| crystal | system | method | remark | result |
|---|---|---|---|---|
| SiO2 on 4H-SiC(1-100) | interstitial C (charge 0; 1.1 Å into the amorphous SiO2 from the interface; nearest its centre are C at 0.0 Å, O at 1.3 Å and O at 1.3 Å) in a stack | PBEsol on HSE06 geometries | atoms' shifts narrowly missed their lab check; one small model of the interface | initial-state O 1s BE shift due to the defect for the atom with the lower of 2 distinct values 1.3 Å from its center 1.34 eV; initial-state contribution to the defect-induced O 1s binding-energy shift ΔE_B of an individual atom 1.3 Å from the defect center (algebraically higher of 2 distinct shifts at that distance) 1.87 eV; initial-state Si 2p binding energy shift due to the defect, for a single atom 1.9 Å from the defect centre 0.27 eV; initial-state O 1s binding energy shift due to the defect, for a single atom 2.5 Å from the defect centre 0.65 eV; initial-state Si 2p binding energy shift due to the defect, for a single atom 2.6 Å from the defect centre 0.36 eV; initial-state Si 2p binding energy shift due to the defect, for a single atom 2.8 Å from the defect centre 0.76 eV |
| interface model of orthorhombic Hf₀.₅Zr₀.₅O₂(100) on a-SiO₂ | O vacancy (charge +2; 3.0 Å into the amorphous SiO2 from the interface; nearest its centre are O at 2.4 Å, O at 2.6 Å and Si at 2.6 Å) in a stack | PBEsol on HSE06 geometries | atoms' shifts narrowly missed their lab check; one small model of the interface; the alloy is an ordered stand-in | initial-state O 1s binding energy shift due to the defect, for a single atom 2.4 Å from the defect centre 1.77 eV; initial-state O 1s binding energy shift due to the defect, for a single atom 2.6 Å from the defect centre 1.62 eV; initial-state Si 2p BE shift due to the defect for the atom with the lower of 2 distinct values 2.6 Å from its center 1.91 eV; initial-state contribution to the defect-induced Si 2p binding-energy shift ΔE_B of an individual atom 2.6 Å from the defect center (algebraically higher of 2 distinct shifts at that distance) 2.05 eV; initial-state O 1s binding energy shift due to the defect, for a single atom 2.7 Å from the defect centre 1.61 eV; initial-state O 1s binding energy shift due to the defect, for a single atom 2.8 Å from the defect centre 1.62 eV |
| Hf₀.₅Zr₀.₅O₂/SiO₂/(001) Si heterostructure | O vacancy (charge 0; 0.8 Å into the amorphous SiO2 from the SiO2/Hf0.5Zr0.5O2 interface nearest the channel's lower face; nearest its centre are O at 0.8 Å, Si at 2.1 Å and Hf at 2.2 Å) in a stack | PBEsol on HSE06 geometries | atoms' shifts narrowly missed their lab check; one small model of the interface; atoms move off their sites | initial-state O 1s BE shift due to the defect for the atom with the lower of 2 distinct values 2.8 Å from its center -0.19 eV; initial-state contribution to the defect-induced O 1s binding-energy shift ΔE_B of an individual atom 2.8 Å from the defect center (algebraically higher of 2 distinct shifts at that distance) -0.10 eV; initial-state O 1s binding energy shift due to the defect, for a single atom 2.9 Å from the defect centre -0.01 eV; initial-state O 1s BE shift due to the defect for the atom with the lower of 2 distinct values 3.0 Å from its center -0.32 eV; initial-state contribution to the defect-induced O 1s binding-energy shift ΔE_B of an individual atom 3.0 Å from the defect center (algebraically higher of 2 distinct shifts at that distance) 0.11 eV; initial-state O 1s BE shift due to the defect for the atom with the lower of 2 distinct values 3.3 Å from its center -0.04 eV |
| amorphous Al2O3 on monolayer MoS2 | S on O's site (charge +2; 0.6 Å into the amorphous Al2O3 from the interface; nearest its centre are S at 0.0 Å, S at 2.0 Å and Al at 2.4 Å) in a stack | PBEsol on HSE06+D3(BJ) geometries | atoms' shifts narrowly missed their lab check; one small model of the interface; includes a wider rearrangement of the stack; atoms move off their sites | initial-state O 1s binding energy shift due to the defect, for a single atom 3.2 Å from the defect centre 0.67 eV; initial-state Al 2p binding energy shift due to the defect, for a single atom 3.2 Å from the defect centre 1.10 eV; initial-state O 1s binding energy shift due to the defect, for a single atom 3.3 Å from the defect centre 1.08 eV; initial-state S 2p binding energy shift due to the defect, for a single atom 3.5 Å from the defect centre 0.48 eV; initial-state O 1s binding energy shift due to the defect, for a single atom 3.5 Å from the defect centre 0.68 eV; initial-state S 2p binding energy shift due to the defect, for a single atom 3.6 Å from the defect centre 0.51 eV |
| a-Al₂O₃/a-InGaZnO₄ stack | O vacancy with added 2 H (charge +2; 1.7 Å into the amorphous InGaZnO4 from the interface; nearest its centre are H at 1.4 Å, O at 1.6 Å and Zn at 2.1 Å) in a stack | PBEsol on HSE06 geometries | atoms' shifts narrowly missed their lab check; one small model of the interface | initial-state O 1s binding energy shift due to the defect, for a single atom 3.5 Å from the defect centre 0.86 eV; initial-state O 1s binding energy shift due to the defect, for a single atom 3.6 Å from the defect centre 0.52 eV; initial-state Ga 2p binding energy shift due to the defect, for a single atom 3.6 Å from the defect centre 0.46 eV; initial-state O 1s binding energy shift due to the defect, for a single atom 3.7 Å from the defect centre 1.89 eV; initial-state O 1s binding energy shift due to the defect, for a single atom 3.8 Å from the defect centre 0.81 eV; initial-state O 1s binding energy shift due to the defect, for a single atom 3.9 Å from the defect centre 0.94 eV |
| a-ZrO₂/a-Al₂O₃ stack | O vacancy (charge +2; 0.1 Å into the amorphous Al2O3 from the interface; nearest its centre are O at 0.3 Å, Al at 1.8 Å and Zr at 2.2 Å) in a stack | PBEsol on HSE06 geometries | atoms' shifts narrowly missed their lab check; one small model of the interface; includes a wider rearrangement of the stack; atoms move off their sites; the defect has rebonded away from its first site | defect-induced O 1s BE shift without final-state effects (one atom 2.9 Å from the defect center, 2nd highest signed value of the 3 site types there) 0.45 eV; defect-induced initial-state O 1s binding-energy shift for one atom 2.9 Å from the defect center (highest value among 3 site types at that distance) 0.66 eV; defect-induced ΔE_B(O 1s) (initial state, one atom 3.1 Å from the defect center, 3rd highest of 3 distinct values there) 0.21 eV; defect-induced O 1s BE shift without final-state effects (one atom 3.1 Å from the defect center, 2nd highest signed value of the 3 site types there) 0.46 eV; defect-induced initial-state O 1s binding-energy shift for one atom 3.1 Å from the defect center (highest value among 3 site types at that distance) 0.56 eV; initial-state O 1s binding energy shift due to the defect, for a single atom 3.3 Å from the defect centre 0.28 eV |
| monoclinic HfO₂(001)/amorphous SiO₂ stack | Y on Hf's site (charge -1; 0.9 Å into the monoclinic HfO2 from the interface; nearest its centre are Y at 0.0 Å, O at 2.1 Å and O at 2.2 Å) in a stack | PBEsol on HSE06 geometries | atoms' shifts narrowly missed their lab check; one small model of the interface | initial-state O 1s binding energy shift due to the defect, for a single atom 3.6 Å from the defect centre -0.49 eV; initial-state contribution to the defect-induced Hf 4f binding-energy shift ΔE_B, averaged over 2 atoms at a distance of 3.7 Å from the defect center -0.34 eV; initial-state Hf 4f binding energy shift due to the defect, for a single atom 3.8 Å from the defect centre -0.57 eV |
| amorphous HfO2 on amorphous In2O3 | In vacancy with added 3 H (charge +2; 3.5 Å into the amorphous In2O3 from the interface; nearest its centre are H at 1.0 Å, O at 1.5 Å and H at 1.6 Å) in a stack | PBEsol on HSE06 geometries | atoms' shifts narrowly missed their lab check; one small model of the interface; includes a wider rearrangement of the stack | initial-state O 1s binding energy shift due to the defect, for a single atom 3.6 Å from the defect centre 0.03 eV; initial-state O 1s binding energy shift due to the defect, for a single atom 4.0 Å from the defect centre 0.35 eV; initial-state O 1s binding energy shift due to the defect, for a single atom 4.3 Å from the defect centre 0.07 eV; initial-state In 3d binding energy shift due to the defect, for a single atom 4.5 Å from the defect centre 0.21 eV; initial-state O 1s binding energy shift due to the defect, for a single atom 4.6 Å from the defect centre 0.01 eV; initial-state In 3d binding energy shift due to the defect, for a single atom 4.8 Å from the defect centre -0.11 eV |